[PBEsol on HSE06 geometries] BN (F-43m), Zn on B's site, charge 0, spin 1/2, about C3v symmetry, nucleus: B with 4 N at 1.50 to 1.58 Å, 3.19 Å from the atom with the most spin, mean of 6 alike (remark: the sign means little, as η is near 1): quadrupole coupling eQVzz/h of ¹¹B = -0.46 MHz